Simulation summary

[TM] tetragonal Ba2La2O5 (P4/mmm): formation energy = -3.0 eV per atom